Calculated properties

Compound	Symmetry	Case	Method	Remark	Result
NSiZr$_3$(100) surface	Cmcm	3.4 Å slab	MGGAC	-	density of electronic states g(E) within roughly 0.2 eV on either side of the Fermi level 0.751 states/eV per atom
CN$_4$Y$_5$(11$\bar{2}$0) surface	R$\bar{3}$m	3.4 Å slab	PBEsol	-	density of electronic states g(E) within roughly 0.2 eV on either side of the Fermi level 0.243 states/eV per atom
HfTiNbSi6	Imm2	-	HSE06	-	density of electronic states g(E) within roughly 0.2 eV on either side of the Fermi level 0.405 states/eV per atom
Sc3IrGa2Al3	-	(10-10) film, about 12 Å thick (on the ordered crystal's own axes), with In for the outermost Ga	r2SCAN	-	density of electronic states g(E) within roughly 0.2 eV on either side of the Fermi level 0.675 states/eV per atom
GeS$_2$Sc$_3$	-	thin film exposing the (001) face, thickness ≈ 11 Å, indexed as {110} in the underlying cubic cell, Ga substituted for the outermost Sc	HSE06	-	density of electronic states g(E) within roughly 0.2 eV on either side of the Fermi level 0.254 states/eV per atom
Ru$_3$Sc$_2$Si$_3$Ti(010) surface	Amm2	5.8 Å slab	PBEsol	-	density of electronic states g(E) within roughly 0.2 eV on either side of the Fermi level 0.879 states/eV per atom
NiPTa$_4$(101) surface	P4/mcc	5.7 Å slab	r²SCAN+rVV10	-	density of electronic states g(E) within roughly 0.2 eV on either side of the Fermi level 0.944 states/eV per atom
Pt$_2$Ta(001) surface	Cmcm	7.1 Å slab	PBEsol	-	density of electronic states g(E) within roughly 0.2 eV on either side of the Fermi level 0.527 states/eV per atom
C$_3$Hf$_2$Zr$_2$	P$\bar{1}$	-	PBEsol	doubtful: it relaxed to a cell whose proportions differ from the given one's by over 8%	density of electronic states g(E) within roughly 0.2 eV on either side of the Fermi level 0.338 states/eV per atom; shear modulus (VRH average) 135.8 GPa; modulus of elasticity (Hill average) 328.1 GPa; Poisson's ratio (Voigt–Reuss–Hill average) 0.208; polycrystalline longitudinal sound velocity 6.199 km s⁻¹; shear sound speed (polycrystalline) 3.765 km s⁻¹
AsC$_2$GeZr$_4$(11$\bar{2}$0) surface	P$\bar{6}$m2	5.0 Å slab	HSE06	-	density of electronic states g(E) within roughly 0.2 eV on either side of the Fermi level 0.243 states/eV per atom
Ir$_4$Pt$_5$	I4/mmm	-	HSE06	-	density of electronic states g(E) within roughly 0.2 eV on either side of the Fermi level 1.125 states/eV per atom
Co$_2$MoSi$_3$Ti$_3$	Amm2	-	r²SCAN+rVV10	-	density of electronic states g(E) within roughly 0.2 eV on either side of the Fermi level 0.538 states/eV per atom
Al$_5$Co$_4$Mn	P4/mmm	-	PBEsol	-	density of electronic states g(E) within roughly 0.2 eV on either side of the Fermi level 0.478 states/eV per atom; spin polarisation in the vicinity of the Fermi level -17.36 %; shear modulus (VRH average) 115.6 GPa; modulus of elasticity (Hill average) 286.1 GPa; elastic stiffness constant C$_{11}$ 306.1 GPa; elastic stiffness constant C$_{12}$ 121.9 GPa
CrMnAl2	-	(110) film, about 10 Å thick, with Cd for the outermost Al	HISS	-	density of electronic states g(E) within roughly 0.2 eV on either side of the Fermi level 0.358 states/eV per atom
CrMo3C2N2	P3m1	(11-20) surface, 7.0 Å film	r2SCAN	doubtful	density of electronic states g(E) within roughly 0.2 eV on either side of the Fermi level 0.472 states/eV per atom; spin polarisation in the vicinity of the Fermi level 1.31 %; largest local magnetic moment (spin contribution) 2.006 μ_B
Ni$_2$PtSc$_3$(101) surface	P4/mmm	12.0 Å slab	r2SCAN	-	density of electronic states g(E) within roughly 0.2 eV on either side of the Fermi level 0.656 states/eV per atom
InNi$_2$PdSb(11$\bar{2}$0) surface	P3m1	8.4 Å slab	r2SCAN	-	density of electronic states g(E) within roughly 0.2 eV on either side of the Fermi level 0.575 states/eV per atom
YMn4Si2	Cmmm	-	r²SCAN+rVV10	-	density of electronic states g(E) within roughly 0.2 eV on either side of the Fermi level 0.610 states/eV per atom
Al$_3$Pt$_2$Sr$_2$	C2/m	-	PBEsol	-	density of electronic states g(E) within roughly 0.2 eV on either side of the Fermi level 0.410 states/eV per atom; shear modulus (VRH average) 40.38 GPa; modulus of elasticity (Hill average) 102.6 GPa; Poisson's ratio (Voigt–Reuss–Hill average) 0.270; polycrystalline longitudinal sound velocity 4.261 km s⁻¹; shear sound speed (polycrystalline) 2.391 km s⁻¹
V3WRu2	-	(010) film, about 13 Å thick ({110} on the underlying cubic axes), with Mn for the outermost Ru	PBEsol	-	density of electronic states g(E) within roughly 0.2 eV on either side of the Fermi level 0.819 states/eV per atom
Pt2NiSi4	R-3m	-	HISS	-	density of electronic states g(E) within roughly 0.2 eV on either side of the Fermi level 0.252 states/eV per atom
AuCu$_2$(001) surface	I4$_1$/amd	5.7 Å slab	HSE06	-	density of electronic states g(E) within roughly 0.2 eV on either side of the Fermi level 0.273 states/eV per atom
Mo$_7$V$_5$(100) surface	C2/m	6.5 Å slab	HSE06	-	density of electronic states g(E) within roughly 0.2 eV on either side of the Fermi level 0.852 states/eV per atom
Mg$_2$RhZr	P4mm	-	HSE06	-	density of electronic states g(E) within roughly 0.2 eV on either side of the Fermi level 0.444 states/eV per atom; mean carrier speed at the Fermi energy 4.842 10⁵ m/s
Np$_2$Se$_5$(001) surface	P4$_2$/nmc	15.5 Å slab	v2-sregTM	-	density of electronic states g(E) within roughly 0.2 eV on either side of the Fermi level 0.751 states/eV per atom; spin polarisation in the vicinity of the Fermi level 83.21 %
Au$_2$Sn$_3$(0001) surface	P6$_3$/mmc	13.1 Å slab	r2SCAN	doubtful	density of electronic states g(E) within roughly 0.2 eV on either side of the Fermi level 0.526 states/eV per atom
Ga$_3$Ti$_2$(100) surface	P4/m	21.7 Å slab	vdW-DF3-opt1	-	density of electronic states g(E) within roughly 0.2 eV on either side of the Fermi level 0.597 states/eV per atom
Ge$_2$LaPd(001) surface	Cmcm	8.8 Å slab	r2SCAN	-	density of electronic states g(E) within roughly 0.2 eV on either side of the Fermi level 0.440 states/eV per atom
AgAuMn(110) surface	I4mm	7.1 Å slab	HSE06	-	density of electronic states g(E) within roughly 0.2 eV on either side of the Fermi level 0.319 states/eV per atom; spin polarisation in the vicinity of the Fermi level -2.81 %; largest local magnetic moment (spin contribution) 4.602 μ_B
IrRh$_2$Ti$_3$(101) surface	P4/mmm	8.4 Å slab	HISS	-	density of electronic states g(E) within roughly 0.2 eV on either side of the Fermi level 0.328 states/eV per atom
BaIrRhSn$_2$(100) surface	I$\bar{4}$m2	8.9 Å slab	rMS-RPBEl	-	density of electronic states g(E) within roughly 0.2 eV on either side of the Fermi level 0.498 states/eV per atom
Bi$_2$GeZr$_6$(10$\bar{1}$0) surface	P$\bar{6}$2m	13.2 Å slab	HSE06	-	density of electronic states g(E) within roughly 0.2 eV on either side of the Fermi level 0.585 states/eV per atom